Calculated properties

* polar Pca2₁ orthorhombic Hf0.5Zr0.5O2, (101) film, +3% biaxial strain, Hf16Zr16O64 SQS cell, single domain, axis 1 = long axis, axis 3 ∥ P (fluorite reference): DFT-PBEsol (remark: not checked against measurements; functionals disagree widely) piezoelectric strain coefficient d33,f of a clamped thin film, normal to the film plane -2.07 pm/V